Computed values

Ru(0001) (clean surface), reaction Hf(NMe2)4 → C8H23HfN4* + H* (by C-H scission; Hf(NMe2)4 = tetrakis(dimethylamido)hafnium) at a full inhibitor layer of 3-hexyne (bound by hexyne → C6H9* + ½ H2; 3.2 per nm²), lateral cell area 1.57 nm², under 10 Pa of gas
functional: transition-state theory on optB88-vdW//r²SCAN+rVV10
remark: not checked against measurements; a product has no bond to the surface, and might desorb; with estimated vibrations
log10 of the reverse rate constant in s⁻¹ (250 °C): 6.1

atomic H adsorbed on fluorinated rutile SnO2(110), with 4.7 terminal F and 4.7 bridging F per nm², coverage of 0.78 nm⁻²
functional: RPBE-D3//r²SCAN+rVV10
remark: not checked against measurements; a self-trapped state could be lower; the gap nearly closes, so it's sensitive to the cell and method; depends on the slab's thickness
adsorption energy (negative if bound): -3.13 eV
adsorption energy (against half a free H2 molecule): -0.85 eV